First-principles data

We ran r2SCAN+rVV10 shifted to the HSE06 gap on SiTeS [P21/c, No. 14] and found that its refractive index at long wavelengths is 2.47, its electronic permittivity is 6.10, its refractive index at 589 nm is 2.66, its birefringence at long wavelengths is 0.267, its birefringence at 589 nm is 0.360 and its Abbe number is 8.8.

We ran r2SCAN shifted to the HSE06 gap on La5Y11O24 [P1] and found that its refractive index at long wavelengths is 1.91, its electronic permittivity is 3.65, its refractive index at 589 nm is 1.94, its birefringence at long wavelengths is 0.005, its birefringence at 589 nm is 0.006 and its Abbe number is 41.

We ran r2SCAN shifted to the HSE06 gap on Ti3Bi6TeO18 [P1, No. 1] and found that its refractive index at long wavelengths is 2.33, its electronic permittivity is 5.45, its refractive index at 589 nm is 2.42, its birefringence at long wavelengths is 0.039, its birefringence at 589 nm is 0.047 and its Abbe number is 22.

We ran r2SCAN+rVV10 shifted to the HSE06 gap on RbI2Br [Cm, No. 8] and found that its refractive index at long wavelengths is 2.12, its electronic permittivity is 4.50, its refractive index at 589 nm is 2.31, its birefringence at long wavelengths is 1.018, its birefringence at 589 nm is 1.362 and its onset of direct absorption at 1 per μm is 2.88 eV.